First-principles data

HSE06 run on monoclinic hafnium(IV) oxide, (Vac_O–H_i) defect complex, on the O site with 3 Hf neighbours at a mean 2.08 Å, net spin 1 μB at charge +2 and 0 μB at charge +1, in a metastable form at charge +2 (remark: one charge is never the lowest (negative U); the pair isn't bound at some charges; the host itself traps this carrier about as well) finished: trap level E_t − E_v (2+/+) = 0.07 eV, trap depth E_c − E_t (2+/+) = 5.65 eV
r2SCAN run on 4H-carborundum, (Mg_Si–C_i) defect complex, on the quasi-cubic site of Si, net spin 1 μB at charge -1 and 0 μB at charge -2 (remark: this method missed its lab check) finished: trap level E_t − E_v (-/2-) = 2.14 eV, trap depth E_c − E_t (-/2-) = 0.47 eV
r2SCAN run on monoclinic zirconium(IV) oxide, Be_Zr, net spin 1 μB at charge -1 and 0 μB at charge -2 (remark: it has rearranged away from the named sites; one charge is never the lowest (negative U); this method missed its lab check) finished: trap level E_t − E_v (-/2-) = 0.31 eV, trap depth E_c − E_t (-/2-) = 3.85 eV
r2SCAN run on diamond cubic Si (space group Fd-3m), S on Si's site next to S on Si's site, net spin 1 μB at charge +1 and 0 μB at charge 0 (remark: depends on the cell's size; this method missed its lab check) finished: trap level E_t − E_v (+/0) = 0.68 eV, trap depth E_c − E_t (+/0) = 0.10 eV